Compound & Case & Method & Remark & Shortest Al–C bond [Å] & Al-C bond length (max) [Å] & Smallest r(Al–O) to a substrate atom [Å] & Al-O bond length to surface (max) [Å] & Height along the surface normal, measured from the adsorbate-free slab's topmost heavy atom [Å] \\
\hline
clean (001)-oriented monoclinic HfO$_2$ surface & Al atom (in C2H6Al; bonded to 2 C, and to 2 O of the surface) of reacted AlMe3 (split into C2H6Al (on Hf and O) and CH3 (on Hf)), coverage 0.95 per nm² & r²SCAN+rVV10 & the surface is metastable, as it has a lower form; other products may be lower & 1.94 & 2.06 & 1.78 & 1.81 & 1.3 \\